Computed values

Q: What does PBEsol give for a rutile cell of 8 TiO<sub>2</sub> formula units with 1 Ti replaced with Ba and 1 O atom removed (lowest-energy configuration found, relaxed at zero stress, space group Cm, ideal rutile axes a ≤ b, single domain, clamped, 0 K) (remark: the same calculation in r2SCAN+rVV10 missed its lab check; the rutile cell is partly reconstructed; undoped rutile TiO2 comes out much too soft)?
A: The lowest principal static dielectric constant is 12.2, the second-largest principal static dielectric constant is 28.6 and the highest principal value of the static permittivity tensor is 38.6.

Q: What does r2SCAN+rVV10 with PBEsol's Born charges and ε∞ give for GdScO<sub>3</sub> crystallized in a perovskite lattice ((001) film, -2% epitaxial strain, P21/m phase, pseudocubic a ≤ b, monodomain, at constant strain and T = 0 K) (remark: not checked against measurements)?
A: The lowest principal static dielectric constant is 19.6, the second-largest principal static dielectric constant is 25.5 and the highest principal value of the static permittivity tensor is 27.0.